LDA run on ordered Cu₂ZnSi₀.₅Ge₀.₅Se₄ (space group Amm2, #38) (remark: doubtful: it includes the strain energy of another functional's geometry) finished: mixing energy relative to Cu₂ZnGeSe₄ and Cu₂ZnSiSe₄ in the I4̄2m structure = 0.948 meV/atom